## tetragonal Ge2 Ni2 Pd1 Ti1 [#99]
GGA-PBEsol results
c33: 265.1 GPa
c44: 33.75 GPa
νH: 0.387
isotropic aggregate VP: 5.144 km s⁻¹
aggregate shear-wave velocity VS: 2.209 km s⁻¹
elastic-constant Debye temperature TD: 311.4 K

## tetragonal Pb1 Sb4 Sn1 Zn2 [#82], at a pressure of 6 GPa
r²SCAN results
mean atomic volume: 29.1 Å³/atom